Within HISS + one-dimensional multiphonon theory with HSE06 coupling, Os on Sn's site in rutile SnO2 (P42/mnm) (net spin 0 μB at charge +2 and 1 μB at charge +1, in a metastable form at charge +1) (remark: a lower electronic state was found; other routes probably dominate; depends on where the coupling is taken; such values missed their lab check badly, and real capture can be far faster) is found to have a direct non-radiative multiphonon capture cross-section for electrons at 300 K, defect initially in charge state +2 of 7.4e-24 cm².

A Ge<sub>Ga</sub>-Mn<sub>Ga</sub> pair in wurtzite GaN (No. 186) (net spin 3 μB at charge +2 and 4 μB at charge +1) was studied in HISS + one-dimensional multiphonon theory with HSE06 coupling (remark: the pair isn't bound at some charges; such values missed their lab check badly, and real capture can be far faster), where its direct multiphonon hole capture cross-section at 300 K, charge state +1 equals 8.7e-17 cm².

Within r2SCAN + one-dimensional multiphonon theory with HSE06 coupling, N on O's site next to a vacancy of O in α-Al2O3 (R-3c) (net spin 1 μB at charge 0 and 0 μB at charge -1) (remark: other routes probably dominate; such values missed their lab check badly, and real capture can be far faster) is found to have a direct multiphonon hole capture cross-section at 300 K, charge state -1 of 5.2e-23 cm².

An As<sub>Si</sub>-As<sub>Si</sub> pair in diamond cubic Si (net spin 1 μB at charge +1 and 0 μB at charge 0) was studied in r2SCAN + one-dimensional multiphonon theory with HSE06 coupling (remark: it has rearranged away from the named sites; the pair isn't bound at some charges; one vibration describes it poorly; such values missed their lab check badly, and real capture can be far faster), where its direct multiphonon hole capture cross-section at 300 K, charge state 0 equals 9.3e-16 cm².

Zr on Si's site next to interstitial Li in alpha-quartz SiO2 (P3221) (net spin 1 μB at charge 0 and 0 μB at charge -1) was studied in r2SCAN + one-dimensional multiphonon theory with HSE06 coupling (remark: one vibration describes it poorly; other routes probably dominate; such values missed their lab check badly, and real capture can be far faster), where its direct multiphonon hole capture cross-section at 300 K, charge state -1 equals 1.3e-24 cm².

Within r2SCAN + one-dimensional multiphonon theory with HSE06 coupling, the Os<sub>Ga</sub> defect in zincblende GaP (net spin 1 μB at charge 0 and 2 μB at charge -1) (remark: the spin is unsure; from an extrapolated curve; other routes probably dominate; such values missed their lab check badly, and real capture can be far faster) is found to have a direct non-radiative multiphonon capture cross-section for electrons at 300 K, defect initially in charge state 0 of 8.7e-19 cm².

Within HSE06 + one-dimensional multiphonon theory, Mn on B's site in cubic BAs (F-43m) (net spin 3 μB at charge +1 and 4 μB at charge 0) (remark: may be a broken-symmetry spin state; such values missed their lab check badly, and real capture can be far faster) is found to have a direct multiphonon hole capture cross-section at 300 K, charge state 0 of 1.3e-14 cm², a direct multiphonon hole capture cross-section at 150 K, charge state 0 of 2.3e-14 cm², a direct multiphonon hole capture cross-section at 450 K, charge state 0 of 8.8e-15 cm², a hole trapping coefficient at 300 K via direct multiphonon emission, trap charge state 0 prior to capture of 2.2e-07 cm³/s and an apparent activation energy E<sub>σ</sub> for hole capture at charge 0, from the cross-section near 300 K of -0.02 eV.

Within DD-r2SCAN + one-dimensional multiphonon theory with HSE06 coupling, a Zn<sub>Ga</sub>-v<sub>Ga</sub> pair in ZnGaInO<sub>4</sub> (No. 10) (with its cations ordered, net spin 1 μB at charge -1 and 0 μB at charge -2) (remark: one charge is never the lowest (negative U); the spin is unsure; the pair isn't bound at some charges; one vibration describes it poorly; from an extrapolated curve; other routes probably dominate; such values missed their lab check badly, and real capture can be far faster) is found to have a direct multiphonon hole capture cross-section at 300 K, charge state -2 of 2.6e-17 cm².

A Ti<sub>Al</sub>-H<sub>i</sub> pair in wurtzite AlN (net spin 0 μB at charge +2 and 1 μB at charge +1, in a metastable form at charge +1) was studied in DD-r2SCAN + one-dimensional multiphonon theory with HSE06 coupling (remark: one charge is never the lowest (negative U); the pair isn't bound at some charges; other routes probably dominate; depends on where the coupling is taken; such values missed their lab check badly, and real capture can be far faster), where its direct non-radiative multiphonon capture cross-section for electrons at 300 K, defect initially in charge state +2 equals 2.1e-22 cm².

Within HISS + one-dimensional multiphonon theory with HSE06 coupling, a substitutional vanadium impurity at the titanium site in anatase TiO<sub>2</sub> (No. 141) (net spin 0 μB at charge +1 and 1 μB at charge 0) (remark: the carrier changes its orbital on the way; the host also self-traps holes; such values missed their lab check badly, and real capture can be far faster) is found to have a direct multiphonon hole capture cross-section at 300 K, charge state 0 of 4.5e-20 cm².

Within DD-r2SCAN + one-dimensional multiphonon theory with HSE06 coupling, the Cl<sub>Te</sub> defect in cubic ZnTe (net spin 1 μB at charge 0 and 0 μB at charge -1) (remark: one charge is never the lowest (negative U); one vibration describes it poorly; such values missed their lab check badly, and real capture can be far faster) is found to have a direct non-radiative multiphonon capture cross-section for electrons at 300 K, defect initially in charge state 0 of 1.6e-16 cm².

Within HSE06 + one-dimensional multiphonon theory, a C<sub>As</sub>-v<sub>As</sub> pair in ZB GaAs (net spin 0 μB at charge +2 and 1 μB at charge +1) (remark: one charge is never the lowest (negative U); such values missed their lab check badly, and real capture can be far faster) is found to have a direct multiphonon hole capture cross-section at 300 K, charge state +1 of 2.5e-16 cm², a direct multiphonon hole capture cross-section at 150 K, charge state +1 of 2e-16 cm², a direct multiphonon hole capture cross-section at 450 K, charge state +1 of 2.5e-16 cm², a hole trapping coefficient at 300 K via direct multiphonon emission, trap charge state +1 prior to capture of 3.8e-09 cm³/s and an apparent activation energy E<sub>σ</sub> for hole capture at charge +1, from the cross-section near 300 K of 0.00 eV.

The Ag<sub>Ti</sub> defect in antiferrodistortive TiSrO<sub>3</sub> (net spin 2 μB at charge -1 and 1 μB at charge -2) was studied in HISS + one-dimensional multiphonon theory with HSE06 coupling (remark: depends on the cell's size; may include a distortion of the host itself; from an extrapolated curve; depends on where the coupling is taken; such values missed their lab check badly, and real capture can be far faster), where its direct non-radiative multiphonon capture cross-section for electrons at 300 K, defect initially in charge state -1 equals 3.1e-18 cm².

Within HSE06 + one-dimensional multiphonon theory, the C<sub>O</sub> defect in hexagonal La<sub>2</sub>O<sub>3</sub> (No. 164) (net spin 2 μB at charge +2 and 1 μB at charge +1) (remark: one charge is never the lowest (negative U); from an extrapolated curve; other routes probably dominate; such values missed their lab check badly, and real capture can be far faster) is found to have a direct non-radiative multiphonon capture cross-section for electrons at 300 K, defect initially in charge state +2 of 8.8e-18 cm², a direct non-radiative multiphonon capture cross-section for electrons at 150 K, defect initially in charge state +2 of 1.2e-18 cm², a direct non-radiative multiphonon capture cross-section for electrons at 450 K, defect initially in charge state +2 of 5e-17 cm², a direct multiphonon electron capture coefficient at 300 K for the defect in charge state +2 of 1e-10 cm³/s and a thermal activation energy of σ<sub>n</sub> near 300 K, electron capture at q = +2 of 0.10 eV.

The Cr<sub>Ge</sub> defect in rutile GeO<sub>2</sub> (net spin 2 μB at charge 0 and 3 μB at charge -1) was studied in DD-r2SCAN + one-dimensional multiphonon theory with HSE06 coupling (remark: other routes probably dominate; such values missed their lab check badly, and real capture can be far faster), where its direct multiphonon hole capture cross-section at 300 K, charge state -1 equals 1e-15 cm².

Within HSE06 + one-dimensional multiphonon theory, Rh on In's site in bixbyite In2O3 (Ia-3) (on the In site with 6 O neighbours at a mean 2.18 Å, net spin 2 μB at charge +2 and 1 μB at charge +1) (remark: the carrier changes its orbital on the way; from an extrapolated curve; other routes probably dominate; such values missed their lab check badly, and real capture can be far faster) is found to have a direct non-radiative multiphonon capture cross-section for electrons at 300 K, defect initially in charge state +2 of 4.8e-20 cm², a direct non-radiative multiphonon capture cross-section for electrons at 150 K, defect initially in charge state +2 of 7.9e-21 cm², a direct non-radiative multiphonon capture cross-section for electrons at 450 K, defect initially in charge state +2 of 2.8e-19 cm², a direct multiphonon electron capture coefficient at 300 K for the defect in charge state +2 of 1.2e-12 cm³/s and a thermal activation energy of σ<sub>n</sub> near 300 K, electron capture at q = +2 of 0.10 eV.